First-principles data

r²SCAN gives an O vacancy with added 2 F near the interface of amorphous HfO2 on amorphous InGa3Zn2O8 (1.4 Å into the amorphous InGa3Zn2O8 from interface 1) (remark: one site in one model; shallow levels aren't counted) a q for E_VBM ≤ EF ≤ E_CBM in a-InGa3Zn2O8 of 0.00 e.
TASK predicts that substitutional Ge on an Ga site near the amorphous Al2O3/amorphous InGa3Zn2O8 interface (2.1 Å into the amorphous InGa3Zn2O8 from interface 1) (remark: one site in one model; shallow levels aren't counted) has a q for E_VBM ≤ EF ≤ E_CBM in a-InGa3Zn2O8 of 1 e.